{"formula": "(010) In₂GaAs₂Sb surface", "sg": "Imm2", "case": "12.9-Å-thick slab", "xc": "GGA-PBEsol", "surface energy γ [J/m^2]": 0.56}
{"formula": "ordered AlAs₀.₅P₀.₅", "sg": "P4̄m2", "xc": "WC", "remark": "doubtful: it includes the strain energy of another functional's geometry", "excess enthalpy over a mechanical mixture of F4̄3m AlAs and F4̄3m AlP [meV/atom]": 6.616}
{"formula": "PdNi₅", "sg": "P2/m", "xc": "GGA-PBE", "DOS within ~0.2 eV of E_F [states/eV per atom]": 1.596, "electron spin polarization in an energy window around E_F [%]": -78.80, "largest local spin magnetic moment μ_spin [μ_B]": 0.728}
{"formula": "(100) BaCO₃ surface", "sg": "C2/m", "case": "10.1-Å-thick slab", "xc": "GGA-PBE", "remark": "doubtful: it includes the strain energy of another functional's geometry", "surface energy γ [J/m^2]": 0.32}
{"formula": "(112̄0) ordered Ga₀.₆Al₀.₄P surface", "sg": "R3m", "case": "7.8-Å-thick slab", "xc": "HSE06+D3(BJ)", "CBM depth below vacuum [eV]": 3.99}
{"formula": "ordered ScIn₀.₅Ga₀.₅O₃", "sg": "R3", "xc": "GGA-PBE", "electron band mass [m0]": 0.39}
{"formula": "ordered Ga₀.₈Al₀.₂As₀.₈Sb₀.₂", "sg": "Cm", "xc": "GFN1-xTB (tight binding)", "average volume per atom [Å³ per atom]": 24.4}
{"formula": "(001) ZrVP surface", "sg": "Pnma", "case": "7.8-Å-thick slab", "xc": "r²SCAN", "DOS within ~0.2 eV of E_F [states/eV per atom]": 0.799}
{"formula": "(112̄0) InCu₂Sb surface", "sg": "P6̄m2", "case": "12.6-Å-thick slab", "xc": "r²SCAN+rVV10", "surface energy γ [J/m^2]": 1.08}
{"formula": "Ga3PAs2", "sg": "Imm2", "xc": "r²SCAN+D3(BJ)-ATM", "remark": "doubtful: it includes the strain energy of another functional's geometry", "formation energy from the elements [eV/atom]": -0.46}
{"formula": "delta′-NbN", "sg": "P63/mmc", "case": "P substituting for N, 1 in 18", "xc": "vdW-DF-C09", "remark": "doubtful: it includes the strain energy of another functional's geometry", "ΔE_sub [eV]": 4.35}
{"formula": "ordered W₀.₅Mo₀.₅GeSi", "case": "(100) surface slab, ~8 Å thick, indexed on the ordered crystal's axes, outermost Ge replaced by Hf", "xc": "GGA-PBEsol", "WF [eV]": 3.25}
{"formula": "(001) ordered Hf₀.₅Zr₀.₅O₂ surface", "sg": "P2₁/c", "case": "5.3-Å-thick slab", "xc": "DFT-LDA", "CBM depth below vacuum [eV]": 3.53}
{"formula": "perovskite BaZrS3", "sg": "Pnma", "xc": "GGA-PBEsol", "formation energy from the elements [eV/atom]": -1.88}
{"formula": "B₄PN₃", "sg": "P4̄3m", "xc": "GGA-PBEsol", "remark": "doubtful: it includes the strain energy of another functional's geometry", "formation energy from the elements [eV/atom]": -0.66}
{"formula": "GeSiO4", "sg": "P-421m", "xc": "GLLB-SC", "computed energy gap [eV]": 5.01}
{"formula": "rock-salt HfN", "sg": "Fm-3m", "case": "(001) surface, 6.8 Å film", "xc": "GGA-PBEsol", "DOS within ~0.2 eV of E_F [states/eV per atom]": 0.337}
{"formula": "In₃Al₃P₂Sb₄", "sg": "Cm", "xc": "GGA-PBE", "mean P–neighbor distance (4 nearest neighbors) [Å]": 2.555}
{"formula": "ordered W₀.₅Mo₀.₅Se₂", "sg": "P6̄m2", "case": "point defect Seᵢ⁰, 24-atom supercell, referenced to the pure elements", "xc": "optB88-vdW", "remark": "doubtful: it includes the strain energy of another functional's geometry", "defect formation energy [eV]": 4.02}
{"formula": "Bi2Sb2SeS3Te2", "sg": "Pm", "xc": "PBE+D3(BJ)", "average volume per atom [Å³ per atom]": 27.7}
{"formula": "Cs₂SnBrCl₅", "sg": "I4mm", "xc": "GGA-PBEsol", "electron band mass [m0]": 0.50}
{"formula": "(110) zinc-blende HgSe surface", "case": "20.0-Å-thick slab", "xc": "GGA-PBEsol", "remark": "doubtful: it includes the strain energy of another functional's geometry", "surface energy γ [J/m^2]": 0.21}
{"formula": "Nb4V2C3", "sg": "C2/m", "xc": "GGA-PBE", "lowest zone-center optical phonon frequency (negative if imaginary) [cm⁻¹]": 148.3}
{"formula": "LiCa₂Tl", "sg": "Fm3̄m", "case": "point defect Zn_{Tl}, 1/8 substitution", "xc": "GGA-PBEsol", "ΔE_sub [eV]": 1.01}